Computed values

PBEsol on r²SCAN geometries gives tungsten on the vanadium site (W$_\text{V}$) in vanadium nitride VN (P$\bar{6}$m2) (rich limits from the elemental reference phases or the onset of spontaneous vacancy formation, neglecting secondary compound phases) (remark: not checked against measurements) an E$_{sol}$(W), V-rich, μ_W = E$_{bulk}$(W) of 1.24 eV and an E$_{sol}$(W), N-rich, μ_W = E$_{bulk}$(W) of -1.51 eV.
r2SCAN meta-GGA gives manganese on the tungsten site (MnW) in tungsten nitride WN (Pm$\bar{3}$m) (rich limits from the elemental reference phases or the onset of spontaneous vacancy formation, neglecting secondary compound phases) (remark: not checked against measurements) an E$_{sol}$(Mn), W-rich, μ_Mn = E$_{bulk}$(Mn) of 0.92 eV and an E$_{sol}$(Mn), N-rich, μ_Mn = E$_{bulk}$(Mn) of -0.04 eV.
PBEsol on r²SCAN geometries gives a cobalt substitutional (CoTa) in Ta (Im$\bar{3}$m) (remark: not checked against measurements) a solution energy of Co relative to bulk Co of 0.04 eV.
RPBE on r²SCAN geometries gives a silicon substitutional (SiOs) in Os (P6$_3$/mmc) (remark: not checked against measurements) a solution energy of Si relative to bulk Si of 0.52 eV.